Computed values

LDA predicts that hexagonal BaCl<sub>2</sub> (-1% uniaxial strain along [11-20]) has a hole effective mass (harmonic mean over directions) of 1.074 m_0.
PBEsol predicts that trigonal ScGa<sub>5</sub>N<sub>6</sub> (P3m1, No. 156) has a hole effective mass (harmonic mean over directions) of 0.527 m_0.
PBEsol gives InGaO3 (R3c) (+1.5% uniaxial strain along [0001]) (remark: doubtful) a hole effective mass (harmonic mean over directions) of 1.477 m_0.
r2SCAN gives cubic Ca<sub>2</sub>KRbF<sub>6</sub> (Fm-3m, No. 225) (+3% uniaxial strain along [001]) (remark: doubtful) a hole effective mass (harmonic mean over directions) of 3.811 m_0.
r2SCAN predicts that omeiite (OsAs<sub>2</sub>) (Pnnm, No. 58) has a hole effective mass (harmonic mean over directions) of 0.992 m_0.
LDA gives trigonal ordered Sn<sub>0.25</sub>Si<sub>0.75</sub>O<sub>2</sub> (P3m1, No. 156) (remark: doubtful) a hole effective mass (harmonic mean over directions) of 2.132 m_0.
PBEsol+D3(BJ)+SOC gives Be4I5Br3 (P1) (at 1.5 GPa) a hole effective mass (harmonic mean over directions) of 0.673 m_0.
PBE gives PbSrTi2O6 (Amm2) (remark: doubtful) a hole effective mass (harmonic mean over directions) of 1.425 m_0.
PBE predicts that O8 Se1 Sn1 Te1 (No. 156) (cell parameters taken from SnMoTeO8) (remark: doubtful) has a hole effective mass (harmonic mean over directions) of 5.159 m_0.
PBEsol gives TiCuKN2 (P-4m2, tetragonal) a hole effective mass (harmonic mean over directions) of 1.512 m_0.
r2SCAN gives chlorargyrite (AgCl) (at 4 GPa) a hole effective mass (harmonic mean over directions) of 0.651 m_0 and a melting point of 778.9 K. In experiments on AgCl (face centered cubic, Fm-3m) at ambient pressure, the melting point is 455 °C, or 728 K.
r2SCAN gives monoclinic Nb<sub>2</sub>ScLaO<sub>8</sub> (C2, No. 5) a hole effective mass (harmonic mean over directions) of 1.946 m_0.
PBEsol predicts that MnNi2TiO6 (R3) has a hole effective mass (harmonic mean over directions) of 1.432 m_0 and a largest local spin magnetic moment μ<sub>spin</sub> of 2.359 μ_B.
GFN1-xTB (tight binding) gives orthorhombic ordered W<sub>0.75</sub>Mo<sub>0.25</sub>Se<sub>2</sub> (Pmm2, No. 25) (+3% biaxial strain in the (010) plane) a hole effective mass (harmonic mean over directions) of 0.617 m_0, a strain energy of 19.40 meV per atom and an average in-plane normal stress (+ tensile, − compressive) of 5.166 GPa.
revPBE gives monoclinic ZnNa<sub>2</sub>SiO<sub>4</sub> (Pc, No. 7) (-2.4% biaxial strain in the (001) plane) (remark: doubtful) a hole effective mass (harmonic mean over directions) of 2.721 m_0.
PBE gives tetragonal ordered Hf<sub>0.5</sub>Zr<sub>0.5</sub>O<sub>2</sub> (I4<sub>1</sub>/a, No. 88) (+1.6% uniaxial strain along [001]) (remark: doubtful) a hole effective mass (harmonic mean over directions) of 1.316 m_0.
mBJ gives triclinic HgMgAg<sub>2</sub>As<sub>2</sub>S<sub>6</sub> (P1, No. 1) (+1.5% uniaxial strain along [100]) (remark: doubtful) a hole effective mass (harmonic mean over directions) of 1.388 m_0.
PBE gives orthorhombic Al<sub>2</sub>GaInSb<sub>4</sub> (Pmm2, No. 25) (at 3 GPa) a hole effective mass (harmonic mean over directions) of 0.106 m_0.
r2SCAN predicts that rhombohedral ScLuYLaO<sub>6</sub> (R3, No. 146) has a hole effective mass (harmonic mean over directions) of 1.379 m_0.
rev-vdW-DF2 gives WMo3S8 (Pmm2) a hole effective mass (harmonic mean over directions) of 0.742 m_0.
AM05 gives tetragonal NbPb<sub>2</sub>LuO<sub>6</sub> (P4/mmm, No. 123) (remark: doubtful) a hole effective mass (harmonic mean over directions) of 0.785 m_0.
LDA predicts that trigonal LiSbO<sub>2</sub> (P3m1, No. 156) has a hole effective mass (harmonic mean over directions) of 0.132 m_0.
rev-vdW-DF2 predicts that hexagonal GaN (P-6m2, No. 187) (remark: doubtful) has a hole effective mass (harmonic mean over directions) of 1.808 m_0. Measurements on GaN (P63mc) find a hole mass of 0.6 m_e (density-of-states).
GLLB-SC gives trigonal ordered In<sub>0.5</sub>Al<sub>0.5</sub>As (P3m1, No. 156) (+3.6% uniaxial strain along [0001]) a hole effective mass (harmonic mean over directions) of 0.173 m_0.